Task: estimate the DFT-r2SCAN result for Br trapped at a vacancy of Si in Ni3Si (Pm-3m) (Br next to 12 Ni).
Answer: Br Bader charge -0.38 e and Br Bader volume 15.1 Å^3

Task: estimate the r2SCAN on r2SCAN+rVV10 geometries result for a Br atom (no bond to the surface; accepting 3 H bonds from O) of reacted HBr (split into Br (with no bond to the surface) and H (on O)) on MgO(111) after surface hydroxylation, with 13.1 OH/nm² in bridging positions (1.09 nm⁻² coverage) (remark: other products may be lower).
Answer: initial-state Bader charge of Br (no core hole) -0.76 e, final-state partial charge on Br from Bader analysis, including the charge of the core hole 0.07 e and increase in the adsorbate's Bader electron population with the core hole (an overestimate of the charge transfer) 0.17

Task: estimate the DFT-r2SCAN result for interstitial Br in TiAlN2 (I41/amd) (another low site, Br takes a site of N and pushes that atom out, Br next to 3 Al and 3 Ti and 11 N, host N displaced off the lattice sites, 0.10 Å from the nearest ideal N site).
Answer: Br Bader charge -0.94 e and Br Bader volume 17.5 Å^3

Q: What does r2SCAN on r2SCAN+rVV10 geometries give for a Br atom (bonded to Ti, and to 2 Ru of the surface; Br-Ti 2.86 Å, Br-surface Ru 2.61 to 2.62 Å) of intact adsorbed TiBr4 on Ru(0001), with a quarter layer of O in hcp hollows (2×2) (coverage 0.99 per nm²) (remark: partly dissociated, with a bond stretched by over 18%; at best metastable, as a reacted form is lower; a bond of the surface opens)?
A: The initial-state Bader charge of Br (no core hole) is -0.36 e, the final-state partial charge on Br from Bader analysis, including the charge of the core hole is 0.05 e and the increase in the adsorbate's Bader electron population with the core hole (an overestimate of the charge transfer) is 0.69.